Calculated properties

[RPBE-D3//r²SCAN+rVV10] TiF4 adsorbed on α-cristobalite SiO2(101) with 4.9 single silanols per nm², coverage 0.61 per nm², intact (remark: the same calculation in r2SCAN+rVV10 missed its lab check): binding energy to the surface (negative if bound) = -0.54 eV